Simulation summary

| formula | symmetry | system | method | remark | result |
|---|---|---|---|---|---|
| tetragonal P42/nmc phase of ZrO2 with 3.12% of the O sublattice left vacant without charge compensation | - | clamped to the polar phase's (111) plane at +2% biaxial strain, in its own lowest orientation, Zr32O62 cell | r²SCAN+rVV10 | - | average Born effective charge of Zr 5.31 e; average Born effective charge of O -2.74 e |
| TiN(111) with a complete O monolayer at the would-be N positions and 1/3 ML of H bound to O | - | N atom (bonded to 3 Ti of the surface) of adsorbed atomic N, coverage 1.08 per nm² | r²SCAN+rVV10 | an idealized termination; a bond of the surface opens | shortest adsorbate–surface N–Ti distance 1.85 Å; distance from N to the farthest surface Ti atom bonded to it 1.94 Å; perpendicular height above the outermost heavy atom of the adsorbate-free substrate 0.0 Å |
| one Rh atom on a perfect, vacancy-free 1T-PtS2 ML sheet (freestanding) | - | - | RPBE on r²SCAN+rVV10 geometries | the same calculation in r2SCAN+rVV10 missed its lab check; may not be converged | transition-state energy relative to the isolated atom, for passage through the sheet -0.14 eV |
| MoO(NH)Cl2(ad) → MoONCl2(ad) + H(ad) on β-Mo2N(001) (Mo/N-terminated) | - | - | r²SCAN+rVV10//rev-vdW-DF2 | the same calculation in rev-vdW-DF2 missed its lab check | forward barrier Ea,fwd, referenced to the adsorbed reactant 1.22 eV |
| bare (0001) face of ruthenium | - | reaction Ru(chd)(CO)3 → Ru(chd)(CO)3* (between the inhibitors; Ru(chd)(CO)3 = tricarbonyl(1,3-cyclohexadiene)ruthenium) at a full inhibitor layer of ethanol (bound by EtOH → C2H5O* + ½ H2; 5.7 per nm²), less one molecule per cell,, 1.57 nm² cell | r²SCAN+rVV10 | not checked against measurements; the top may be a constrained point on the way into the layer | apparent activation energy relative to the separated reactants 0.18 eV; activation energy Ea referenced to the adsorbed state 0.86 eV |
| the gas-phase dissociative ionization e⁻ + BMe3(AsH3) → BMe3⁺ + AsH3 + 2 e⁻ | - | - | ωB97M-V//ωB97X-D3(BJ) | not checked against measurements | thermochemical threshold Eth(0 K) 9.84 eV |
| free-standing (100) slab of tetragonal (P42/nmc) Hf0.5Zr0.5O2 with 7 cation layers | - | indexed on a 3.6 × 3.6 × 5.2 Å cell, Hf and Zr in alternate planes, bare | r²SCAN+rVV10 | not checked against measurements | bulk energy difference ΔE, parent phase minus monoclinic (P21/c) phase 94.5 meV per cation |
| the aqueous equilibrium [Pb(H2O)6]²⁺ + C2H2N3⁻ ⇌ [Pb(C2H2N3)(H2O)3]⁺ + 3 H2O | - | ligand, in any protonation state: 1,2,4-triazole | ωB97M-V/SMD//B3LYP-D4 with no outer waters | this method missed its lab check; the method's mean absolute error on like measurements is 8.1 log units | log stability constant (log₁₀ K) at 25 °C 9.2; standard Gibbs free energy of reaction at 25 °C -52.5 kJ/mol |
| polar orthorhombic HfO2 with Ti substituting for 6.25% of the cations | - | (001) film at -1% biaxial strain, one quasi-random Hf30Ti2O64 cell, uniform polarization reversal with oxygen crossing the cation planes, through Pbcm | r²SCAN+rVV10 | not checked against measurements | energy barrier to polarisation reversal, ΔEb 148.5 meV per formula unit; ΔE between final and initial polarization states, E_final − E_initial, with dopants kept on their original sites 0.1 meV per formula unit; ½ΔP on switching, c-axis component 67.4 μC/cm2 |
| zinc- and niobium-codoped wurtzite GaN, with 25% and 12.5% of cation sites occupied, respectively | - | stress-free, one quasi-random Ga30Zn12Nb6N48 cell, uniform polarization reversal through the layered hexagonal structure | r²SCAN+rVV10 | this method missed its lab check; real films switch at far lower fields | theoretical intrinsic coercivity from the steepest slope of the polarization-reversal path, forward 25.1 MV/cm; intrinsic coercive field for backward switching, from the steepest slope of the energy path 24.9 MV/cm |
| amorphous Ga2O3 | - | O atom (bonded to 3 Ga; 3.43 Å from the defect) at an O vacancy (charge 0; the missing O was bonded to 2 Ga; nearest metals Ga at 1.3 Å, Ga at 1.6 Å, Ga at 3.0 Å, Ga at 3.5 Å and Ga at 3.7 Å) | r2SCAN meta-GGA | not checked against measurements; a learned potential made the glass; includes a lasting rearrangement of the glass; with the core hole its sign may differ | initial-state O 1s core-level shift (CLS) from the mean O binding energy in the defect-free film -0.42 eV; initial-state chemical shift of the O 1s XPS binding energy from the same atom's defect-free value -0.09 eV |
| unsupported 5-cation-layer (111) slab cleaved from ferroelectric o-HfO2 (Pca21) | - | polar axis c, with 1 × (O replaced by 2 Cl) on each face per 45 Å² cell | one-shot HSE06 on r²SCAN+rVV10 orbitals and geometries | not checked against measurements; includes the effect of the field from its faces' net charge | surface excess energy per unit area, averaged over the top and bottom surfaces and referenced to the crystal and free HCl and H2O at 0 K 0.784 J/m2; relative energy ΔE with the bulk m-phase (P21/c) and isolated HCl and H2O at 0 K as reference states 291.6 meV per cation; substitution energy per O replaced with 2 Cl, relative to the clean slab, with HCl as reactant and H2O as by-product (negative if exothermic) -1.606 eV |
| interstitial C near the interface of SiO2 on the polar faces of 4H-SiC | - | 2.2 Å into the amorphous SiO2 from interface 2, the C face, (000-1), of 4H-SiC against SiO2, bonded to 2 O + 1 Si at charge +2, bonded to 1 O + 2 Si at charge -2, Fermi level at the VBM of 4H-SiC, against graphite | HSE06 hybrid DFT | one site in one model; includes a wider rearrangement of the stack; not checked against measurements | defect formation energy in charge state +1 3.75 eV; defect formation energy in charge state 0 4.44 eV |
| dissociation of gaseous Ru(CO)3(N2) into Ru(CO)2(N2) and CO | - | - | CCSD(T)//ωB97X-D3(BJ) | not checked against measurements; some of this molecule's thresholds have a large triples correction | D_0 1.62 eV |
| AlCl3 adsorbed on the Al/Co-terminated CoAl(110) surface | - | - | rev-vdW-DF2 | this method missed its lab check on binding energies; some starts fell apart, so it may be short-lived | adsorption Gibbs free energy ΔG_ads(T, p) at T = 200 °C and p = 10 Pa, harmonic approximation -0.72 eV; adsorption Gibbs free energy ΔG_ads(T, p) at T = 300 °C and p = 10 Pa, harmonic approximation -0.48 eV; adsorption Gibbs free energy ΔG_ads(T, p) at T = 400 °C and p = 10 Pa, harmonic approximation -0.24 eV |
| ZB Al0.83Sc0.17N containing 16.7% gallium (cation basis) | - | stress-free, one quasi-random Al32Sc8Ga8N48 cell | r2SCAN meta-GGA | - | lattice parameter a 4.475 Å |
| interface between Si4O5N2 and Si(001) | - | Si dangling bond (backed by three Si, a centre of the Pb family) with added S near the interface, 0.9 Å into the Si from interface 1 | HISS | one site in one model; the site was built around H, so may be tight; a lower structure may be missing; the passivant also bonds to other atoms; includes a wider rearrangement of the stack; not checked against measurements | S binding energy at fixed charge state q = +1 (free-atom reference, positive = bound) 4.28 eV; energy required to remove S as a free atom with EF at the top of the Si valence band 4.22 eV; Eb vs. free S atom (EF at Si midgap, positive if bound) 3.51 eV |
| amorphous In2O3 | - | In atom (bonded to 5 O at 2.04 to 2.22 Å), defect-free, quenched sample 2 | LAK on r²SCAN geometries | such values missed their lab check, which had only other elements; a learned potential made the glass | nuclear quadrupole interaction constant C_Q(¹¹⁵In) -185 MHz |
| the gas-phase dissociative electron attachment e⁻ + C5F12 → CF3CFCF2CF2CF3⁻ + F | - | parent molecule: perfluoropentane | B2GP-PLYP-D3(BJ)//ωB97X-D3(BJ) | not checked against measurements | thermochemical threshold Eth(0 K) 2.08 eV |
| Si(100)-(2×1) slab fully H-capped at the dimers, one H per dimer atom | - | etch step (*Si)SiF3 + HCl(g) → *SiH + SiClF3(g) (HCl breaking the last Si-Si back bond; once the site has reacted with 2 HF), 1.18 nm² cell | r²SCAN+rVV10 | other bonds change too | ZPE correction to Ea (from the adsorbed state) -0.07 eV; ZPE(TS) − ZPE(separated reactants) -0.04 eV |
| α-quartz GeO2 | P3121 | B-on-Ge substitution | HSE06 hybrid DFT | the carriers may be the host's own; a charge may not be stable; the host's gap may be too narrow; not checked against measurements | E(+1/0) - E_VBM 0.80 eV; E_CBM - E(+1/0) 5.04 eV |
| SiO2 over Si3N4 (model #2) | - | N atom (bonded to 3 Si at 1.62 to 1.75 Å; 1.6 Å from the defect's centre; 6.2 Å into the amorphous Si3N4 from the interface) at a Si dangling bond (backed by three N) (charge +1; 6.4 Å into the amorphous Si3N4 from the interface) in a stack | PBEsol ΔSCF on HSE06 geometries | atoms' shifts narrowly missed their lab check; one small model of the interface | N 1s CLS vs. the same atom with the defect absent 1.12 eV; ΔEB^initial(N 1s) vs. the same atom without the defect 1.14 eV; core-hole screening contribution to the N 1s shift with respect to the same atom in the absence of the defect -0.02 eV |
| CH2CHCH* → C2H2* + CH2* over the Si-terminated (011) facet of IrSi (b < a < c) | - | - | rev-vdW-DF2 | this method missed its lab check | forward barrier Ea,fwd, referenced to the adsorbed reactant 1.49 eV |
| non-crystalline SiC hydrogenated to 42 at.% H (cell formula Si40C44H60) | - | reaction Si-CH3 + HCl → Si-Cl + CH4 of one molecule with one Si-CH3 bond, at one 1.88 Å bond picked for a low transition state and as typical, with the attacked Si bonded to 4 C, and the leaving C to 3 H and 1 Si at angles of 106°, 108° and 120° to the bond | PBE0-D3(BJ) on r²SCAN+rVV10 geometries | the glass is a bond-switching model | computed E_LUMO − E_HOMO at Γ for the starting cell without the molecule 4.47 eV; computed Eg (supercell, Γ, pre-reaction complex) 4.46 eV; computed band gap Eg of the simulation cell (Γ point, product) 4.43 eV |
| amorphous phase of In-Ga-Zn-O with 1:1:2 cation stoichiometry | - | O atom (bonded to 2 In, 1 Ga and 1 Zn; 3.67 Å from the defect) at interstitial H (charge +1; as a hydroxyl; nearest metals Ga at 2.4 Å, Ga at 2.6 Å, In at 2.8 Å, Zn at 3.1 Å and In at 3.3 Å) | r2SCAN meta-GGA | such values missed their lab check; a learned potential made the glass | oxygen-17 quadrupolar coupling C_Q -2.13 MHz; quadrupole asymmetry parameter η 0.67 |
| amorphous indium gallium zinc oxide (In:Ga:Zn = 1:1:4 in atomic ratio) with interstitial hydrogen | - | mean over O sites bonded to 1 In + 2 Zn | r2SCAN meta-GGA | a learned potential made the glass; not checked against measurements | energy referenced to the average over O sites, charge +1 -0.31 eV |
| SiCl(CH3)3 adsorbed on Ir(111) | - | - | detailed balance with unit sticking on r²SCAN+rVV10//rev-vdW-DF2 | the same calculation in rev-vdW-DF2 missed its lab check on binding energies | log10(k_des/s⁻¹) at 200 °C 7.7; log10(k_des/s⁻¹) at 300 °C 9.1; log10(k_des/s⁻¹) at 400 °C 10.0 |
| gaseous AlF3(NHMe2) | - | name: (dimethylamine)trifluoroaluminium | r²SCAN-D4//ωB97X-D3(BJ) | not checked against measurements; the ion is at best metastable | VDE of the anion (dissociated into weakly bound fragments) 2.59 eV |
| O interstitial in a Ti3AlC(001)/amorphous HfO2/Ti3AlC(001) stack | - | 4.0 Å inside the electrode from interface 1, 7.2×10¹³ per cm² | HSE06 hybrid DFT | one site in one model; run without spin | charge state of the O atom by Bader charge partitioning -1.67 e |
| ZnEt2 adsorbed on 4H-SiC(0001), with one H on each top Si atom | - | coverage 0.64 per nm², intact | rev-vdW-DF2//r²SCAN+rVV10 | not checked against measurements | adsorption energy (negative if bound) -0.36 eV |
| gaseous RuO3 | - | name: ruthenium trioxide | binary-encounter-Bethe (BEB) theory on Hartree-Fock orbitals with an ωB97M-V threshold | not checked against measurements; Hartree-Fock's electronic state may differ from DFT's | total electron impact ionisation cross-section at 12 eV 0.0480 Å²; total electron impact ionisation cross-section at 15 eV 0.326 Å²; total electron impact ionisation cross-section at 20 eV 1.45 Å²; total electron impact ionisation cross-section at 30 eV 3.79 Å²; total electron impact ionisation cross-section at 50 eV 6.14 Å²; total electron impact ionisation cross-section at 70 eV 7.02 Å² |
| anatase TiO2 with 1 Ba for Ti and 2 Ta for Ti in 8 formula units | - | lowest arrangement found, stress-free, space group P2 | DD-PBE0 on r²SCAN+rVV10 geometries | not checked against measurements | computed band gap 3.60 eV |